First-principles data

We ran RPBE on r2SCAN geometries on Re replacing Ru at the peak of the γ-surface path for a 1/3[-12-10] displacement on (10-10) in hexagonal Ru (space group P6_3/mmc, no. 194) (remark: not checked against measurements; the reference site may not be converged) and found that its E_seg at the site nearest the fault plane, negative for binding is 0.010 eV and its minimum segregation energy among sites near the fault, negative if attractive is -0.067 eV. We ran DFT-r2SCAN on Os on Au's site at the top of the slip by 1/6[11-2] on (111) in Au (space group Fm-3m) (remark: not checked against measurements) and found that its E_seg at the site nearest the fault plane, negative for binding is 0.117 eV, its minimum segregation energy among sites near the fault, negative if attractive is 0.012 eV and its change in fault energy per 1% of sites, estimated for a dilute random solid solution is 6.1 mJ/m². When N substituting for Si at an extrinsic stacking fault (ESF) on (111) in cubic SiC (space group F-43m, no. 216) (charge +1) is calculated with DFT-r2SCAN (remark: not checked against measurements), the dopant segregation energy at the site closest to the fault plane, taken from the side of the polar fault with the lower dopant energy, negative values meaning segregation is favored is 0.147 eV and the minimum segregation energy over sites near the planar fault, for the side of the polar fault on which the defect has the lower energy, negative if bound to the fault is 0.002 eV. We ran DFT-r2SCAN on Ga replacing In at the I1 fault, (0001) plane, in hexagonal InN (space group P6_3mc, no. 186) (charge 0) (remark: not checked against measurements) and found that its E_seg at the site nearest the fault plane, negative for binding is 0.017 eV, its minimum segregation energy among sites near the fault, negative if attractive is 0.000 eV and its change in fault energy per 1% of sites, estimated for a dilute random solid solution is -0.2 mJ/m². We ran RPBE on r2SCAN geometries on calcium replacing platinum at the intrinsic stacking fault on the (111) plane in cubic Pt (space group Fm-3m, no. 225) (remark: not checked against measurements) and found that its E_seg at the site nearest the fault plane, negative for binding is -0.211 eV. When Al-site Mn at the (111) superlattice intrinsic stacking fault in cubic Al3Sc (space group Pm-3m, no. 221) (with a shift of 1/3[-1-12]) is calculated with RPBE on r2SCAN geometries (remark: not checked against measurements), the E_seg at the site nearest the fault plane, negative for binding is -0.148 eV. We ran PBEsol on r2SCAN geometries on In on Rh's site at the coherent twin boundary on (111) in Rh (space group Fm-3m) (remark: not checked against measurements) and found that its E_seg at the site nearest the fault plane, negative for binding is -0.061 eV and its minimum segregation energy among sites near the fault, negative if attractive is -0.044 eV. When Cd substituting for Cu at an extrinsic stacking fault (ESF) on (111) in cubic Cu (space group Fm-3m, no. 225) is calculated with PBEsol on r2SCAN geometries (remark: not checked against measurements), the E_seg at the site nearest the fault plane, negative for binding is -0.030 eV and the minimum segregation energy among sites near the fault, negative if attractive is -0.031 eV. We ran RPBE on r2SCAN geometries on Sc replacing Ti at the peak of the γ-surface path for a 1/2[1-10] displacement on (110) in cubic TiN (space group Fm-3m, no. 225) (remark: not checked against measurements) and found that its E_seg at the site nearest the fault plane, negative for binding is 0.186 eV and its minimum segregation energy among sites near the fault, negative if attractive is 0.039 eV. We ran RPBE on r2SCAN geometries on Sc_Re at the (0001) I2 stacking fault in hexagonal Re (space group P6_3/mmc, no. 194) (remark: not checked against measurements) and found that its E_seg at the site nearest the fault plane, negative for binding is -0.645 eV. When Ti substituting for Al at the (110) antiphase boundary in cubic IrAl (space group Pm-3m, no. 221) (with a shift of 1/2[1-11], after sliding sideways from the ideal structure) is calculated with DFT-r2SCAN (remark: not checked against measurements), the E_seg at the site nearest the fault plane, negative for binding is -0.377 eV. We ran PBEsol on r2SCAN geometries on Ta-site Ru at a (0001) planar stacking fault (SF) in hexagonal TaSi2 (space group P6_222, no. 180) (with a shift of 1/6[2-1-10]) (remark: not checked against measurements) and found that its E_seg at the site nearest the fault plane, negative for binding is 0.226 eV and its minimum segregation energy among sites near the fault, negative if attractive is -0.218 eV. We ran RPBE on r2SCAN geometries on Cr on Ag's site at the top of the slip by 1/6[11-2] on (111) in Ag (space group Fm-3m) (remark: not checked against measurements) and found that its E_seg at the site nearest the fault plane, negative for binding is 0.017 eV and its minimum segregation energy among sites near the fault, negative if attractive is 0.000 eV. We ran HSE06 on r2SCAN geometries (VASP) on Ca substituting for Ga at the (111) coherent twin boundary in cubic GaP (space group F-43m, no. 216) (a rotation twin, charge -1) (remark: not checked against measurements; uncertain by about 0.005 eV from the potential step across the fault) and found that its dopant segregation energy at the site closest to the fault plane, taken from the side of the polar fault with the lower dopant energy, negative values meaning segregation is favored is -0.055 eV and its minimum segregation energy over sites near the planar fault, for the side of the polar fault on which the defect has the lower energy, negative if bound to the fault is -0.113 eV. When Ni replacing Ta at the peak of the γ-surface path for a 1/2[1-11] displacement on (110) in cubic Ta (space group Im-3m, no. 229) is calculated with RPBE on r2SCAN geometries (remark: not checked against measurements), the E_seg at the site nearest the fault plane, negative for binding is -0.072 eV. We ran PBEsol on rescaled r2SCAN geometries (VASP) on Re substituting for Al at the (111) coherent twin boundary in cubic Al (space group Fm-3m, no. 225) (remark: not checked against measurements; the reference site may not be converged) and found that its E_seg at the site nearest the fault plane, negative for binding is -0.024 eV. When Mn on W's site at the top of the slip by 1/2[1-11] on (110) in W (space group Im-3m) is calculated with RPBE on r2SCAN geometries (remark: not checked against measurements), the E_seg at the site nearest the fault plane, negative for binding is -0.410 eV. When Co/Si-terminated CoSi(100) with one Co atom 3.0 Å below the surface replaced by Sn is calculated with BEEF-vdW on rescaled rev-vdW-DF2 geometries (remark: the same calculation in rev-vdW-DF2 missed its lab check on pure metals; metastable, as a structure with a displaced host atom lies over 1 eV lower), the ΔE_seg (this site minus the equivalent site at 4.3 Å depth) is -0.71 eV. We ran r2SCAN (VASP) on interstitial Na at the I3 (T2) stacking fault on (0001) in hexagonal Ge (space group P6_3/mmc, no. 194) (charge +1) (remark: not checked against measurements) and found that its ΔE_seg (most stable site in or adjacent to the fault, < 0 if bound) is 0.016 eV. We ran BEEF-vdW on rescaled rev-vdW-DF2 geometries on the P_Ir defect 0.6 Å beneath the Si-terminated (011) surface of IrSi (axes b < a < c, P relaxes off the site) (remark: the same calculation in rev-vdW-DF2 missed its lab check on pure metals; reference state: a whole plane shifted sideways, so it may depend on the slab's size) and found that its ΔE_seg (this site minus the equivalent site at 3.5 Å depth) is -1.05 eV. We ran DFT-r2SCAN on Si on Ga's site at the I2 stacking fault on (0001) in GaN (space group P63mc) (charge +1) (remark: not checked against measurements) and found that its dopant segregation energy at the site closest to the fault plane, taken from the side of the polar fault with the lower dopant energy, negative values meaning segregation is favored is 0.092 eV and its minimum segregation energy over sites near the planar fault, for the side of the polar fault on which the defect has the lower energy, negative if bound to the fault is 0.002 eV. When Ga substituting for In at the (110) antiphase boundary in cubic InP (space group F-43m, no. 216) (after sliding sideways from the ideal structure, charge 0) is calculated with PBEsol on r2SCAN geometries (remark: not checked against measurements; the reference site may not be converged), the E_seg at the site nearest the fault plane, negative for binding is -0.024 eV. We ran PBEsol on r2SCAN geometries on Si-site Sn at a (001) planar stacking fault (SF) in orthorhombic TiSi2 (space group Fddd, no. 70) (with a shift of 1/4[110], axes b < a < c) (remark: not checked against measurements) and found that its E_seg at the site nearest the fault plane, negative for binding is -0.100 eV. We ran RPBE on r2SCAN geometries on Hf replacing Mo at the peak of the γ-surface path for a 1/2[1-11] displacement on (110) in cubic Mo (space group Im-3m, no. 229) (remark: not checked against measurements) and found that its E_seg at the site nearest the fault plane, negative for binding is -0.168 eV.